Relaxed structures from a DFT study of Pd on Ga's site in GaP (F-43m)

They can include metastable forms and reference structures, such as a clean host or a free molecule. Learned potentials proposed many of the starting structures, and made any amorphous part.

A periodic cell (Ga107P108Pd, charge -3), relaxed in HSE06:
216
Lattice="0 0 16.3558 0 16.3559 0 -16.3559 0 0" pbc="T T T"
Ga -10.905 0.005 0
Ga -13.658 2.726 -0.001
Ga -8.15 2.725 0.001
Pd -2.728 2.727 -0.001
Ga -10.903 5.447 0
Ga -2.725 8.15 0.001
Ga -13.625 8.183 0.008
Ga -5.447 10.903 0
Ga -0.005 10.905 0
Ga -8.183 13.625 0.008
Ga -2.727 13.658 -0.001
Ga -5.419 0.032 0.066
Ga -0.033 5.419 0.066
P -4.067 1.39 1.336
P -1.39 4.067 1.336
P -15.022 1.37 1.356
P -9.537 1.364 1.362
P -12.273 4.089 1.362
P -6.788 4.083 1.359
P -14.977 6.833 1.363
P -9.537 6.813 1.363
P -4.083 6.788 1.359
P -12.26 9.549 1.365
P -6.813 9.537 1.363
P -1.364 9.537 1.362
P -14.996 12.272 1.362
P -9.549 12.26 1.365
P -4.089 12.273 1.362
P -12.272 14.995 1.362
P -6.833 14.976 1.363
P -1.37 15.022 1.356
Ga -13.654 0.021 2.705
Ga -2.793 0.037 2.689
Ga -10.905 2.726 2.721
Ga -5.419 2.66 2.694
Ga -0.037 2.793 2.689
Ga -8.156 5.433 2.707
Ga -2.66 5.419 2.693
Ga -13.638 5.456 2.73
Ga -16.353 8.172 2.729
Ga -10.901 8.174 2.724
Ga -5.433 8.156 2.707
Ga -13.635 10.908 2.723
Ga -8.174 10.901 2.724
Ga -2.727 10.905 2.721
Ga -10.909 13.634 2.723
Ga -5.456 13.638 2.73
Ga -0.021 13.654 2.705
Ga -8.172 16.352 2.729
P -12.272 1.364 4.086
P -6.833 1.363 4.105
P -1.37 1.37 4.06
P -14.979 4.089 4.103
P -9.538 4.089 4.087
P -4.085 4.084 4.062
P -12.263 6.817 4.091
P -6.81 6.81 4.084
P -1.363 6.833 4.105
P -14.991 9.546 4.091
P -9.539 9.539 4.09
P -4.089 9.538 4.087
P -12.27 12.269 4.089
P -6.818 12.263 4.091
P -1.364 12.272 4.086
P -15 15 4.082
P -9.547 14.991 4.091
P -4.089 14.978 4.103
Ga -10.909 0.003 5.447
Ga -0.021 0.021 5.428
Ga -2.727 2.727 5.424
Ga -5.433 5.433 5.43
Ga -16.352 5.456 5.444
Ga -10.901 5.45 5.448
Ga -8.171 8.17 5.445
Ga -10.905 10.904 5.449
Ga -5.45 10.901 5.448
Ga -0.003 10.908 5.447
Ga -13.639 13.638 5.443
Ga -5.456 16.352 5.444
Ga -13.627 2.737 5.455
Ga -8.183 2.718 5.457
Ga -13.631 8.177 5.451
Ga -2.718 8.183 5.457
Ga -8.178 13.631 5.451
Ga -2.737 13.627 5.455
P -14.996 1.364 6.81
P -9.549 1.361 6.822
P -4.089 1.364 6.809
P -12.261 4.091 6.821
P -6.813 4.089 6.812
P -1.364 4.089 6.809
P -14.991 6.817 6.819
P -9.539 6.815 6.814
P -4.089 6.813 6.812
P -12.266 9.542 6.816
P -6.815 9.539 6.814
P -1.361 9.549 6.822
P -14.993 12.269 6.812
P -9.542 12.266 6.816
P -4.092 12.261 6.821
P -12.27 14.993 6.812
P -6.818 14.991 6.819
P -1.364 14.995 6.81
Ga -13.635 0.003 8.173
Ga -8.174 0.002 8.181
Ga -2.727 0.005 8.177
Ga -10.904 2.728 8.178
Ga -5.447 2.726 8.179
Ga -0.005 2.726 8.177
Ga -8.174 5.45 8.176
Ga -2.726 5.447 8.179
Ga -13.634 5.45 8.181
Ga -10.904 8.175 8.178
Ga -5.45 8.173 8.176
Ga -0.002 8.174 8.181
Ga -13.633 10.904 8.178
Ga -8.176 10.903 8.178
Ga -2.728 10.904 8.178
Ga -10.905 13.633 8.178
Ga -5.45 13.633 8.181
Ga -0.003 13.634 8.173
P -12.26 1.361 9.533
P -6.813 1.362 9.545
P -1.364 1.364 9.545
P -14.995 4.089 9.544
P -9.547 4.091 9.535
P -4.088 4.087 9.547
P -12.268 6.815 9.543
P -6.816 6.815 9.539
P -1.363 6.813 9.545
P -14.993 9.539 9.543
P -9.541 9.541 9.541
P -4.091 9.547 9.535
P -12.266 12.266 9.54
P -6.815 12.268 9.543
P -1.361 12.26 9.533
P -14.991 14.991 9.535
P -9.539 14.992 9.543
P -4.09 14.995 9.544
Ga -10.901 0.002 10.908
Ga -5.433 0.019 10.926
Ga -13.625 2.718 10.899
Ga -8.181 2.735 10.901
Ga -2.725 2.725 10.932
Ga -10.906 5.45 10.908
Ga -0.019 5.433 10.926
Ga -5.454 5.453 10.914
Ga -13.637 8.17 10.911
Ga -8.176 8.176 10.906
Ga -2.735 8.181 10.901
Ga -10.904 10.903 10.906
Ga -5.45 10.906 10.908
Ga -0.002 10.901 10.908
Ga -13.631 13.631 10.904
Ga -8.171 13.637 10.911
Ga -2.718 13.625 10.899
Ga -16.353 16.352 10.91
P -14.977 1.363 12.249
P -1.363 14.976 12.249
P -9.537 1.362 12.269
P -4.083 1.367 12.294
P -12.27 4.089 12.269
P -6.828 4.085 12.254
P -1.367 4.083 12.294
P -14.998 6.81 12.272
P -9.543 6.815 12.266
P -4.086 6.828 12.254
P -12.268 9.539 12.267
P -6.816 9.543 12.266
P -1.363 9.537 12.269
P -14.991 12.263 12.264
P -9.539 12.268 12.267
P -4.089 12.27 12.269
P -12.263 14.991 12.264
P -6.81 14.998 12.272
Ga -8.156 0.019 13.649
Ga -10.903 2.726 13.635
Ga -13.652 5.433 13.649
Ga -8.168 5.453 13.628
Ga -10.906 8.173 13.632
Ga -5.454 8.167 13.628
Ga -0.019 8.156 13.649
Ga -13.634 10.901 13.632
Ga -8.174 10.906 13.632
Ga -2.726 10.903 13.635
Ga -16.352 13.638 13.626
Ga -10.901 13.633 13.632
Ga -5.433 13.651 13.649
Ga -13.638 16.352 13.626
Ga -2.66 0.032 13.663
Ga -0.033 2.66 13.663
Ga -5.415 2.789 13.667
Ga -2.789 5.415 13.667
P -12.273 1.364 14.993
P -6.788 1.367 14.999
P -1.39 1.39 15.015
P -15.02 4.084 14.997
P -9.535 4.087 14.994
P -4.06 4.06 15.022
P -12.27 6.813 14.993
P -6.828 6.828 14.996
P -1.367 6.788 14.999
P -14.995 9.538 14.992
P -9.547 9.546 14.991
P -4.088 9.535 14.994
P -12.261 12.261 14.99
P -6.813 12.27 14.993
P -1.364 12.273 14.993
P -14.979 14.979 14.993
P -9.538 14.995 14.992
P -4.085 15.02 14.997
Ga -0.037 0.037 16.289
Ga -5.415 5.415 16.293
Ga -8.181 8.181 16.347
Ga -13.627 13.627 16.345
Ga -10.904 10.904 16.354
